Computed values

crystal, space group, functional, volume per atom [A^3/atom]
V2CoRh, P4/mmm, r2SCAN, 12.6
LiPt2CdH, P4/mmm, r2SCAN, 12.8
V7Sb3O24, P1, r2SCAN+U, 15.7
Ce3ReN6, Cmc21, r2SCAN, 15.4